titanium tin telluride TiSn2Te6 (space group R-3, no. 148), 33% unlike-species pairs, R3 ordering by rev-vdW-DF2 => electronic DOS in a window of about ±0.4 eV centered on the Fermi energy 0.591 states/eV per atom, total energy minus that of the R-3 configuration in which 67% of pairs are unlike 1.318 meV per atom
C12H12S4 (space group P21/c, no. 14), at 2 GPa by DD-RSH-CAM => calculated energy gap 2.9 eV
C2Cl4N3P (space group Cmcm, no. 63) by DFT-LDA => hole effective mass m_h* harmonically averaged over directions 1.859 m0
tin(IV) sulfide (space group R-3m, no. 166) by HSE06+D3(BJ) => calculated energy gap 2.3 eV [experimental value: SnS2 (2H, P-3m1): band gap = 2.2 eV (indirect)]